- CrSnO4 [I-4m2], (100) surface, 5.7 Å film: r2SCAN work function 5.5 eV
- CaMg₃Zn (010) [P2₁/m, no. 11], 8.5 Å slab: HISS work function 3.4 eV
- Co₅Pt₆Cu, (010)-oriented slab, ~11 Å thick ({110} of the parent tetragonal lattice): r2SCAN work function 5.1 eV
- Ti₃Ni₂Si₄ (001) [C2/m, no. 12], 20.4 Å slab: PBEsol work function 3.9 eV
- Zr₆PdIn (100) [I4/mmm, no. 139], 8.8 Å slab: HSE12s work function 3.8 eV
- Co₃Zn (110) [P4/mmm, no. 123], 8.9 Å slab: LDA work function 4.9 eV
- ordered Ba₀.₅Ca₀.₅Au (110) [Fm3̄m, no. 225], 10.7 Å slab: MS0 work function 2.2 eV
- SrLa₅In₄ (110) [P4/mmm, no. 123], 5.5 Å slab: HSE06 work function 3.0 eV
- Co₂AgCu (112̄0) [R3m, no. 160], 3.9 Å slab: HSE06 (remark: doubtful: the run may have ended in a false, metastable or unconverged electronic or spin state) work function 4.0 eV
- La₆Co₂Pd (112̄0) [P3̄1m, no. 162], 3.5 Å slab: PBEsol work function 2.7 eV
- Sc₃SiN, (100)-oriented slab, ca. 9 Å thick, in the ordered crystal's own setting, outermost Sc sites occupied by In: r2SCAN work function 3.9 eV
- Mg₃IrAu₂ (110) [P4/mmm, no. 123], 8.8 Å slab: PBEsol work function 4.2 eV
- Au₂Ag₇Ga₂ (110) [C2/m, no. 12], 9.3 Å slab: OFR2 work function 4.4 eV
- MgPt₂Zn₂Ga₂ (112̄0) [R3̄m, no. 166], 4.3 Å slab: BEEF-vdW work function 4.2 eV
- Ta₆W₅Mo (010) [Immm, no. 71], 6.8 Å slab: HSE06 work function 5.0 eV
- LaZn₂In (001) [Pmma, no. 51], 23.0 Å slab: LDA work function 3.7 eV